When a single Ni atom adsorbed on Mo(110) at a biaxial strain of −3% is calculated with PBEsol (remark: the same calculation in r2SCAN+rVV10 missed its lab check on metal adatoms), the adsorption energy relative to the free atom (negative = bound) is -5.210 eV.
When gaseous GaMe2(iBu) (name: isobutyldimethylgallium) is calculated with CCSD(T)//ωB97X-D3(BJ) (remark: not checked against measurements), the adiabatic ionisation energy is 8.14 eV.
When the gas-phase dissociation TaF5(PH3) → TaF4(PH3) + F is calculated with CCSD(T)//ωB97X-D3(BJ) (remark: not checked against measurements), the bond dissociation energy at 0 K is 6.22 eV.
We ran PBEsol on the band of the O-H stretch of OH bonded to Hf (one mode per cell) at the reacting site before the step O-H* + Si2Cl6 → O-Si(SiCl3)Cl2* + HCl (SiCl3 = trichlorosilyl) on hydroxylated monoclinic HfO2(-111), with 2.3 terminal OH and 2.3 bridging OH per nm² (1.3 nm² cell) (remark: not checked against measurements; rough, from few k-points) and found that its in-plane infrared intensity Ix + Iy per cell is 9.9 km/mol.
We ran rev-vdW-DF2 on N2O/Ru(0001) precovered with tmm at a density of 2.9 nm⁻² (1.02 nm² cell, tmm: trimethylenemethane) (remark: this method missed its lab check on clean surfaces) and found that its Ead (negative = bound) is -1.08 eV.
When H on S's site in Zn4SeS3 [P-43m] (an ordered alloy) is calculated with HSE06 (remark: the host's gap may be too narrow; this method missed its lab check), the transition level ε(+1/-1) measured from the VBM is 2.22 eV and the transition level ε(+1/-1) measured down from the CBM is 0.81 eV.
When an O atom (neighbours Ga at 1.82 Å (which has 4 O), In at 2.12 Å (6 O), In at 2.20 Å (6 O)) in amorphous In-Ga oxide (In:Ga = 1:5) (defect-free, quenched sample 7, 1 eV broadening, energy scale calibrated to ZnO's measured peak) is calculated with r²SCAN with half a core hole (remark: not checked against measurements; a learned potential made the glass), the O K-edge absorption cross section at the 1st of 4 peaks is 0.95 Mb, the cross section at the 2nd of 4 maxima in the O K-edge NEXAFS is 1.03 Mb, the oxygen K-edge X-ray absorption cross section at peak 3 of 4 is 0.96 Mb and the O K-edge NEXAFS peak height (absolute cross section, 4th of 4 peaks) is 0.48 Mb.
When a Ga atom (neighbours O at 1.86, 1.88, 1.91, 2.02 and 2.06 Å; nearest metal Ga at 2.90 Å; 4.49 Å from the defect) at an O vacancy with one H 2.9 Å away (charge 0; as H on metal; the missing O was bonded to 3 Ga; the metals nearest to the vacant site are Ga at 1.4 Å, Ga at 1.8 Å, Ga at 2.6 Å, Ga at 3.4 Å and Ga at 3.5 Å) in amorphous Ga2O3 is calculated with r2SCAN (remark: a learned potential made the glass; this form is never the stable one in HSE06), the s-channel spin population in the atom's projector augmented-wave sphere is 0.002 electrons, the np↑ − np↓ within the atomic PAW sphere is 0.003 electrons and the d component of the site-projected spin magnetisation (PAW sphere) is 0.002 electrons.
When gaseous NiOBr (name: bromooxonickel) is calculated with G0W0@ωB97X-D3(BJ)//ωB97X-D3(BJ) (remark: not checked against measurements), the binding energy of the occupied level numbered 13 from the HOMO, degenerate sets counted once is 13.7 eV, the binding energy of the occupied level numbered 14 from the HOMO, degenerate sets counted once is 14.4 eV, the binding energy of the occupied level numbered 15 from the HOMO, degenerate sets counted once is 15.8 eV, the binding energy of the occupied level numbered 16 from the HOMO, degenerate sets counted once is 16.0 eV, the binding energy of the occupied level numbered 17 from the HOMO, degenerate sets counted once is 16.5 eV and the binding energy of the occupied level numbered 18 from the HOMO, degenerate sets counted once is 23.7 eV.
When the etch step (*N)SiF3 + CF4(g) → *N(CF3) + SiF4(g) (CF4 breaking the last Si-N back bond; once the site has reacted with 2 HF) on amorphous Si3N4 with 4.3 F and 4.3 NH per nm² (at the Si that starts bonded to F at 1.57, F at 1.58, F at 1.58 and N at 1.67 Å, whose 1.67 Å bond breaks, 1.16 nm² cell) is calculated with r²SCAN+rVV10 (remark: its edge-sharing tetrahedra may be unusually reactive; one patch of a glass that a learned potential made; one site of one small amorphous model; the surface is metastable, as it has a lower form), the ZPE(separated products) − ZPE(separated reactants) is -0.02 eV.
We ran r²SCAN ΔSCF on an O atom (neighbours Zn at 2.00 Å (which has 4 O), In at 2.10 Å (6 O), In at 2.17 Å (3 O); 2.48 Å from the defect) at an O vacancy with one H 2.7 Å away (charge -1; as H on metal; the missing O was bonded to 4 In; the metals nearest to the vacant site are In at 1.9 Å, In at 2.3 Å, In at 2.6 Å, In at 2.7 Å and In at 2.8 Å) in amorphous multicomponent oxide with In, Ga and Zn cations in a mole ratio of 3:1:1 (remark: not checked against measurements; a learned potential made the glass; it may ionize in a larger cell; metals trap two of the electrons, and in HSE06 such forms are almost never as stable as charge +1; without the cell's charged background, about 0.2 eV higher per unit of positive charge) and found that its oxygen 1s core-level binding energy minus its mean value in the film without defects is -0.96 eV.
When atomic oxygen adsorbed as a layer on Al-terminated NiAl(100) (A = 1.0 nm²) is calculated with rev-vdW-DF2 (remark: not checked against measurements; the surface itself rearranges; lies above a mixture of thinner and denser layers in rev-vdW-DF2), the E_form per adsorbate (mean, 6.0 nm⁻², O2(g) reference) is -4.43 eV.
We ran ωB97M-V/C-PCM//B3LYP-D4 on SiO2 etching by aqueous OH⁻ plus N(CH3)4⁺ (cluster Si(OH)F2-OSi(OH)3, Si-O bond broken) (extra explicit H2O: 3, etchant: 1 mol/L, preassociated, mechanism: associative) (remark: this method missed its lab check; in ωB97M-V/SMD it lies below a neighboring minimum, so is no barrier from that side) and found that its ΔG‡(TS1) vs. separated reactants (Si–O formation, 25 °C) is -25.8 kJ/mol.
When the reaction Si-O + HCl → Si-Cl + H-O of one molecule with one Si-O bond in glassy Al2SiO5 (one 1.61 Å bond screened for low product energy, nearest neighbours 4 O for the attacked Si and 1 Si plus 1 Al for the leaving O, whose bond angle is 113°) is calculated with r²SCAN+rVV10 (remark: this method missed its lab check on reaction energies; a learned potential made the glass; other bonds change too; the search is unsure in glasses with a metal; the molecule splits at another bond first), the energy of the product minus that of the free molecule plus the empty glass is 0.01 eV.
We ran r²SCAN+rVV10 on a shorted capacitor of wurtzite GaN (0001) between Nb(110) electrodes (8 cation planes thick, bcc Nb strained to fit the film, single domain, planes counted from the interface that the polarization points away from) (remark: not checked against measurements; an electrode reconstructed; an interface reacted) and found that its cation–anion polar displacement along the film normal in cation plane 1 is 1.67 Å, its cation–anion polar displacement along the film normal in cation plane 2 is 0.64 Å, its cation–anion polar displacement along the film normal in cation plane 3 is 0.65 Å, its cation–anion polar displacement along the film normal in cation plane 4 is 0.65 Å, its cation–anion polar displacement along the film normal in cation plane 5 is 0.65 Å and its cation–anion polar displacement along the film normal in cation plane 6 is 0.65 Å.
When an In atom (bonded to 4 O; 3.09 Å from the defect) at interstitial H (charge -1; as a hydroxyl; nearest metals Zn at 2.4 Å, Zn at 2.5 Å, Zn at 2.5 Å, Zn at 2.6 Å and In at 3.0 Å) in non-crystalline In-Zn oxide of metal composition In:Zn = 2:1 is calculated with r2SCAN (remark: such values missed their lab check, which had only other elements; a learned potential made the glass; it may ionize in a larger cell; metals trap two of the electrons, and in HSE06 such forms are almost never as stable as charge +1), the ¹¹⁵In quadrupolar coupling constant C_Q is -256 MHz and the quadrupolar asymmetry parameter ηQ is 0.72.
We ran PBEsol ΔSCF on r²SCAN+rVV10 geometries on a surface Cu atom (bonded to 9 Cu, and to Al of the adsorbate; 0.1 Å below the adsorbate-free surface's top heavy atom) beside intact adsorbed AlMeCl2 on uncovered (111) face of copper (areal coverage of 1.14 per square nanometer) (remark: its lab check passed, but had no case like this) and found that its binding energy of the Cu 2p3/2 photoemission line (zero at the Fermi level, calibrated using one measured line) is 932.94 eV and its Cu 2p3/2 binding energy shift relative to the substrate peak is 0.13 eV.
When adsorbed Al(C2H5)3 on RhAl(110) (mixed Al/Rh termination, Cl precoverage 5.9 nm⁻²) (A = 1.01 nm²) is calculated with rev-vdW-DF2 (remark: the layer rearranges into a higher form than its reference, and a lower one may exist; it may split as it lands), the nearest surface Rh distance from adsorbate C is 2.25 Å, the longest Al–C bond in the adsorbed species is 2.42 Å and the largest C-C bond length inside the adsorbate is 1.54 Å.
When a Ga atom (bonded to 4 O; 3.64 Å from the defect) at an O vacancy holding two H (charge 0; as one H on metal and a hydroxyl; the missing O was bonded to 3 In; nearest metals In at 2.0 Å, In at 2.2 Å, In at 2.3 Å, Zn at 3.0 Å and In at 3.2 Å) in non-crystalline InGaZnO4 is calculated with r2SCAN (remark: not checked against measurements; a learned potential made the glass; includes a lasting rearrangement of the glass; with the core hole its sign may differ), the Ga 1s binding energy shift without final-state effects, relative to the Ga average in the defect-free film is 0.19 eV and the defect-induced initial-state shift in the Ga 1s binding energy of the same atom is 0.15 eV.
We ran HSE06 ΔSCF on r²SCAN geometries on the Ga–vacancy pair (Ga_{Ge}–V_{Ge}) in diamond-cubic Ge (at the measured lattice, charge -1, atom: Ga with 3 Ge at 2.42 Å, part of the defect) (remark: such values missed their lab check, which had only other elements; the ground state's spin is unsure; one k-point can split like atoms by about 0.3 eV; less sure, as charge may have moved towards the hole) and found that its Ga 2p binding energy minus that of gallium substituting for germanium in charge state -1 is 0.64 eV.
We ran ωB97M-V/C-PCM//B3LYP-D4 on the aqueous cleavage of the Ge-O bond of Ge(OH)3-OGe(OH)3 (a cluster model of GeO2) by oxalic acid (3 further explicit waters, etchant at 1 mol/L, associative path) (remark: this method missed its lab check) and found that its Gibbs free energy of the reactant complex relative to the separated reactants at 25 °C is 44.5 kJ/mol, its ΔG‡(TS1) vs. separated reactants (Ge–O formation, 25 °C) is 69.6 kJ/mol, its ΔG of the first intermediate (adduct) vs. separated reactants at 25 °C is 41.6 kJ/mol, its relative free energy at 25 °C of the adduct formed as the second intermediate, with the sum of the isolated reactants set to zero is 22.0 kJ/mol, its free energy of the third transition state (Ge–O bond forming, hydrogen transfer) with respect to the isolated reactants at 25 °C is 42.4 kJ/mol and its free energy of adduct intermediate IM3 with respect to the isolated reactants at 25 °C is 1.3 kJ/mol.
When an O atom (bonded to 2 Ga and 2 Zn; 3.27 Å from the defect) at an O vacancy (charge 0; the missing O was bonded to 2 Ga and 1 Zn; nearest metals Ga at 1.6 Å, Ga at 1.9 Å, Zn at 2.6 Å, Ga at 3.0 Å and Ga at 3.1 Å) in amorphous multicomponent oxide with In, Ga and Zn cations in a mole ratio of 1:2:1 is calculated with LAK on r²SCAN geometries (remark: such values missed their lab check; a learned potential made the glass), the ¹⁷O quadrupole coupling C_Q (eQV_zz/h) is -2.73 MHz.
We ran r²SCAN+rVV10 on AlN in the flat-layer P6_3/mmc-type hexagonal structure (planarity imposed), with Ga on 4.17% and Gd on 4.17% of cation sites (zero stress, one Al44Ga2Gd2N48 special quasirandom structure (SQS)) (remark: not checked against measurements) and found that its cell parameter a is 3.324 Å and its lattice constant c is 4.219 Å.
We ran optB88-vdW//rev-vdW-DF2 on the reaction H2O2* → OOH* + H* on Rh(111) precovered with 11.9 O per nm² (1.01 nm² cell) (remark: the same calculation in rev-vdW-DF2 missed its lab check on clean surfaces' barriers; the layer rearranges into a higher form than its reference, and a lower one may exist; an adsorbed state may be short-lived) and found that its reverse reaction barrier with respect to separately adsorbed products is 0.11 eV.